* elementary step Hf(NH3)F3* → Hf(NH2)F3* + H* at the Hf/N-terminated (100) surface of HfN: harmonic transition-state theory on RPBE//rev-vdW-DF2 (remark: the barrier may be too low, as DFT didn't follow the whole path) log10(kf/s⁻¹) at 200 °C 12.0, log10(kf/s⁻¹) at 300 °C 12.0, log10(kf/s⁻¹) at 400 °C 12.1, log10 of the backward rate constant in site⁻¹ s⁻¹ at 300 °C and unit coverages 0.3
* elementary step Al(CH3)2Cl* + NiCl2* → Al(CH3)2Cl2* + NiCl* on Al-terminated NiAl(100): harmonic transition-state theory on optB88-vdW//rev-vdW-DF2 (remark: the same calculation in rev-vdW-DF2 missed its lab check on barriers; only an estimate, as no saddle converged; further bonds break past the saddle) log10(kf/s⁻¹) at 200 °C, per site at unit coverages 9.7, log10(kf/s⁻¹) at 300 °C, per site at unit coverages 10.3, log10(kf/s⁻¹) at 400 °C, per site at unit coverages 10.7, log10 of the backward rate constant in site⁻¹ s⁻¹ at 300 °C and unit coverages 12.0
* reaction Al(CH3CH(CH2)CH3)2(acac)* → Al(CH3CH(CH2)CH3)2* + acac* on Al/Cu-terminated η2-CuAl(001) (axes b < c < a), acac: acetylacetonate: harmonic transition-state theory on RPBE//rev-vdW-DF2 (remark: only an estimate, as no saddle converged) log10(kf/s⁻¹) at 200 °C -1.2, log10(kf/s⁻¹) at 300 °C 1.5, log10(kf/s⁻¹) at 400 °C 3.3, log10 of the backward rate constant in site⁻¹ s⁻¹ at 300 °C and unit coverages 2.4, log10 γ at 300 °C, γ = reaction probability per gas-surface collision -18.2
* CCH2CHCCCHCHC* dissociation into CCH2CHCC* and CHCHC* on Ir(100): harmonic transition-state theory on r2SCAN+rVV10//rev-vdW-DF2 (remark: the same calculation in rev-vdW-DF2 missed its lab check on barriers) log10(kf/s⁻¹) at 200 °C -5.9, log10(kf/s⁻¹) at 300 °C -2.5, log10(kf/s⁻¹) at 400 °C -0.1, log10 of the backward rate constant in site⁻¹ s⁻¹ at 300 °C and unit coverages -0.5
* CCHCHCCO* dissociation into CCHCHC* and CO* on Pt(111): harmonic transition-state theory on rev-vdW-DF2 (remark: this method missed its lab check on barriers) log10(kf/s⁻¹) at 200 °C 5.0, log10(kf/s⁻¹) at 300 °C 6.4, log10(kf/s⁻¹) at 400 °C 7.4, log10 of the backward rate constant in site⁻¹ s⁻¹ at 300 °C and unit coverages 0.0
* BH3* → BH2* + H* on Rh(111) with 1.3 hfac ligands per nm² preadsorbed, 1.57 nm² cell, hfac: hexafluoroacetylacetonate: harmonic transition-state theory on optB88-vdW//rev-vdW-DF2 (remark: the same calculation in rev-vdW-DF2 missed its lab check on clean surfaces' barriers) log10(kf/s⁻¹) at 200 °C 12.9, log10(kf/s⁻¹) at 300 °C 13.0, log10(kf/s⁻¹) at 400 °C 13.1, log10 of the backward rate constant in site⁻¹ s⁻¹ at 300 °C and unit coverages 11.7
* reaction TiI4* + H* → TiI3* + HI* on Al-terminated γ-TiAl(110) precovered with 8.8 H per nm², lateral cell area: 1.37 nm²: harmonic transition-state theory on rev-vdW-DF2 (remark: this method missed its lab check on clean surfaces' barriers; the barrier may be too high, as the path starts above the reactants' lowest state; the layer rearranges into a higher form than its reference, and a lower one may exist; the path's real top is probably higher; only an estimate, as no saddle converged; may be too fast, as any rise to the separated fragments isn't counted) log10(kf/s⁻¹) at 200 °C, per site at unit coverages -13.9, log10(kf/s⁻¹) at 300 °C, per site at unit coverages -9.1, log10(kf/s⁻¹) at 400 °C, per site at unit coverages -5.7
* the reaction HCOOH* → CHOH* + O* on Ru(10-15) precovered with 2.2 tmm per nm², 1.35 nm² cell, tmm: trimethylenemethane: harmonic transition-state theory on rev-vdW-DF2 (remark: this method missed its lab check on clean surfaces' barriers; the layer rearranges into a lower form than its reference; an adsorbed state may be short-lived; the layer has a lower arrangement that the search missed; counts from the reactant's rearranged layer; the search may have missed a lower arrangement of the layer) log10(kf/s⁻¹) at 200 °C 4.5, log10(kf/s⁻¹) at 300 °C 5.9, log10(kf/s⁻¹) at 400 °C 6.9
* elementary step Co(CH2CHCH2)(CO)3* ⟶ Co(CH2CHCH2)(CO)2* + CO* on CoSi2(111) (Si termination) precovered with 6.1 CH2CHCH2/nm², lateral cell area: 1.49 nm²: harmonic transition-state theory on rev-vdW-DF2 (remark: this method missed its lab check on clean surfaces' barriers; the surface itself rearranges; a lower path may have been missed; may be too fast, as any rise to the separated fragments isn't counted) log10(kf/s⁻¹) at 200 °C 0.6, log10(kf/s⁻¹) at 300 °C 3.1, log10(kf/s⁻¹) at 400 °C 4.8, log₁₀ of the reaction probability per gas-surface collision at 300 °C, without blocking by the layer -10.3
* MoO2Cl2* dissociation to MoO2Cl* + Cl* on NH/Mo(321) with 12.6 NH species/nm², lateral cell area: 1.11 nm²: harmonic transition-state theory on rev-vdW-DF2 (remark: this method missed its lab check on clean surfaces' barriers; a bond is so stretched that an adsorbate may be little more than its pieces; it may split as it lands; the saddle has no imaginary mode on a rigid slab; may be too fast, as any rise to the separated fragments isn't counted) log10(kf/s⁻¹) at 200 °C 11.9, log10(kf/s⁻¹) at 300 °C 12.0, log10(kf/s⁻¹) at 400 °C 12.0
* fluorine transfer to the surface (WF6* → WF5* + F*) on tetragonal WSi2(112) with Si termination and an initial Si adatom density of 14.5 nm⁻², lateral cell area: 1.24 nm²: harmonic transition-state theory on RPBE//rev-vdW-DF2 (remark: an adsorbed state may be short-lived; the search may have missed a lower arrangement of the layer; the saddle is mainly another motion than the bond's breaking; may be too fast, as any rise to the separated fragments isn't counted) log10(kf/s⁻¹) at 200 °C 8.9, log10(kf/s⁻¹) at 300 °C 9.4, log10(kf/s⁻¹) at 400 °C 9.8
* the reaction Ru(acac)2(CO)2* → Ru(acac)(CO)2* + acac* on Al/Ru-terminated RuAl(110), acac: acetylacetonate: harmonic transition-state theory on rev-vdW-DF2 (remark: this method missed its lab check on barriers; DFT didn't follow the whole path) log10(kf/s⁻¹) at 200 °C 6.0, log10(kf/s⁻¹) at 300 °C 7.3, log10(kf/s⁻¹) at 400 °C 8.2, log10 of the backward rate constant in site⁻¹ s⁻¹ at 300 °C and unit coverages -7.1, log10 γ at 300 °C, γ = reaction probability per gas-surface collision 0.0
* reaction NiCp(NO)* → Ni(NO)* + (Cp)* on Ni/Si-terminated NiSi(111) precovered with 1.9 (Cp) per nm², lateral cell area: 1.54 nm²: harmonic transition-state theory on r2SCAN+rVV10//rev-vdW-DF2 (remark: the same calculation in rev-vdW-DF2 missed its lab check on clean surfaces' barriers; the surface itself rearranges; only an estimate, as no saddle converged; may be too fast, as any rise to the separated fragments isn't counted) log10(kf/s⁻¹) at 200 °C -5.5, log10(kf/s⁻¹) at 300 °C -2.3, log10(kf/s⁻¹) at 400 °C -0.1, log₁₀ of the reaction probability per gas-surface collision at 300 °C, without blocking by the layer 0.0
* reaction Al(MeCp)(CH3)2* → Al(MeCp)(CH3)* + CH3* on Al-terminated D023-ZrAl3(110): harmonic transition-state theory on optB88-vdW//rev-vdW-DF2 (remark: the same calculation in rev-vdW-DF2 missed its lab check on barriers; no saddle was found on the path) log10(kf/s⁻¹) at 200 °C 13.0, log10(kf/s⁻¹) at 300 °C 13.1, log10(kf/s⁻¹) at 400 °C 13.1, log10 of the backward rate constant in site⁻¹ s⁻¹ at 300 °C and unit coverages 10.6, log10 γ at 300 °C, γ = reaction probability per gas-surface collision 0.0
* reaction TiCpCl3* + SiCl3* → TiCpCl2* + SiCl4* on Si/Ti-terminated C54-TiSi2(131) (axes a < b < c): harmonic transition-state theory on r2SCAN+rVV10//rev-vdW-DF2 (remark: the same calculation in rev-vdW-DF2 missed its lab check on barriers; only an estimate, as no saddle converged) log10(kf/s⁻¹) at 200 °C, per site at unit coverages 3.8, log10(kf/s⁻¹) at 300 °C, per site at unit coverages 5.5, log10(kf/s⁻¹) at 400 °C, per site at unit coverages 6.7, log10 of the backward rate constant in site⁻¹ s⁻¹ at 300 °C and unit coverages 13.1
* reaction HfCpCl3* + SiI3* → HfCpCl2* + SiClI3* on Si-terminated HfSi(210) (axes b < c < a): harmonic transition-state theory on rev-vdW-DF2 (remark: this method missed its lab check on barriers; an adsorbate has partly split; the barrier may be too low, as DFT didn't follow the whole path) log10(kf/s⁻¹) at 200 °C, per site at unit coverages -5.8, log10(kf/s⁻¹) at 300 °C, per site at unit coverages -2.5, log10(kf/s⁻¹) at 400 °C, per site at unit coverages -0.1
* reaction TaH2Cp2* → TaHCp2* + H* on N-terminated ε-TaN(10-11): harmonic transition-state theory on r2SCAN+rVV10//rev-vdW-DF2 (remark: the same calculation in rev-vdW-DF2 missed its lab check on barriers; an adsorbate's ring lies on the surface, and has nearly left its metal) log10(kf/s⁻¹) at 200 °C 11.3, log10(kf/s⁻¹) at 300 °C 11.6, log10(kf/s⁻¹) at 400 °C 11.9, log10 of the backward rate constant in site⁻¹ s⁻¹ at 300 °C and unit coverages 5.3
* elementary step SiF4* → SiF3* + F* on the Si termination of TaSi2(10-12) at 3.9 nm⁻² Cl precoverage, lateral cell area: 1.53 nm²: harmonic transition-state theory on optB88-vdW//rev-vdW-DF2 (remark: the same calculation in rev-vdW-DF2 missed its lab check on clean surfaces' barriers) log10(kf/s⁻¹) at 200 °C 6.0, log10(kf/s⁻¹) at 300 °C 7.0, log10(kf/s⁻¹) at 400 °C 7.7, log10 of the backward rate constant in site⁻¹ s⁻¹ at 300 °C and unit coverages 4.4, log₁₀ of the reaction probability per gas-surface collision at 300 °C, without blocking by the layer -4.9
* the reaction RuH(PF3)2* → RuH(PF3)* + PF3* on Ru/Si-terminated CsCl-type RuSi(110) precovered with 12.3 Si per nm², 0.97 nm² cell: harmonic transition-state theory on r2SCAN+rVV10//rev-vdW-DF2 (remark: the same calculation in rev-vdW-DF2 missed its lab check on clean surfaces' barriers; the surface itself rearranges) log10(kf/s⁻¹) at 200 °C 0.4, log10(kf/s⁻¹) at 300 °C 2.7, log10(kf/s⁻¹) at 400 °C 4.3, log10 of the backward rate constant in site⁻¹ s⁻¹ at 300 °C and unit coverages 5.2
* splitting of surface-bound SiCl4 into adsorbed SiCl3 and one chlorine adatom on the silicon-terminated (112) face of tetragonal MoSi2 precovered with 5.6 iodine atoms per square nanometer, lateral cell area: 1.24 nm²: harmonic transition-state theory on rev-vdW-DF2 (remark: this method missed its lab check on clean surfaces' barriers; the surface itself rearranges; the barrier may be too high, as the path starts above the reactants' lowest state; the layer rearranges into a higher form than its reference, and a lower one may exist; the search may have missed a lower arrangement of the layer; may be too fast, as any rise to the separated fragments isn't counted) log10(kf/s⁻¹) at 200 °C -10.6, log10(kf/s⁻¹) at 300 °C -6.6, log10(kf/s⁻¹) at 400 °C -3.9
* reaction Cu(hfac)(cod)* → Cu(hfac)* + cod* on Al-terminated θ-CuAl2(001) precovered with 21.9 Cu per nm², 1.83 nm² cell, cod: 1,5-cyclooctadiene, hfac: hexafluoroacetylacetonate: harmonic transition-state theory on r2SCAN+rVV10//rev-vdW-DF2 (remark: the same calculation in rev-vdW-DF2 missed its lab check on clean surfaces' barriers; the surface itself rearranges; the layer rearranges into a lower form than its reference; an adsorbed state may be short-lived; it may split as it lands; the barrier may be far too high, as the path may not begin at the reactant's lowest pose; counts from the reactant's rearranged layer; the top may be too high, as its layer is in a higher form than the reactant's; the layer is metastable; only an estimate, as no saddle converged; may be too fast, as any rise to the separated fragments isn't counted) log10(kf/s⁻¹) at 200 °C 10.0, log10(kf/s⁻¹) at 300 °C 10.4, log10(kf/s⁻¹) at 400 °C 10.7
* elementary step SiCl3F* → SiCl3* + F* at the Si/Ti-terminated (0001) surface of Ti5Si3: harmonic transition-state theory on optB88-vdW//rev-vdW-DF2 (remark: the same calculation in rev-vdW-DF2 missed its lab check on barriers; the program warned about an electronic state; the barrier may be too low, as DFT didn't follow the whole path) log10(kf/s⁻¹) at 200 °C 8.9, log10(kf/s⁻¹) at 300 °C 9.5, log10(kf/s⁻¹) at 400 °C 9.9, log10 of the backward rate constant in site⁻¹ s⁻¹ at 300 °C and unit coverages -4.6, log10 γ at 300 °C, γ = reaction probability per gas-surface collision 0.0
* reaction NiCp2* → Ni(Cp)* + (Cp)* on Al-terminated Ni2Al3(10-11): harmonic transition-state theory on rev-vdW-DF2 (remark: this method missed its lab check on barriers; DFT didn't follow the whole path; the saddle is mainly another motion than the bond's breaking) log10(kf/s⁻¹) at 200 °C 2.4, log10(kf/s⁻¹) at 300 °C 4.3, log10(kf/s⁻¹) at 400 °C 5.6, log10 of the backward rate constant in site⁻¹ s⁻¹ at 300 °C and unit coverages -23.2, log10 γ at 300 °C, γ = reaction probability per gas-surface collision 0.0
* the reaction cyclo[C(CH3)(SiI2)CHCHCHCH]* → (MeCp)* + SiI2* on Sc/Si-terminated ScSi(010) (axes c < a < b): harmonic transition-state theory on RPBE//rev-vdW-DF2 (remark: a pose with a barely broken bond is lower; the path may rise further; only an estimate, as no saddle converged; a reactant or product has no intact minimum; further bonds break past the saddle) log10(kf/s⁻¹) at 200 °C 5.1, log10(kf/s⁻¹) at 300 °C 6.2, log10(kf/s⁻¹) at 400 °C 6.9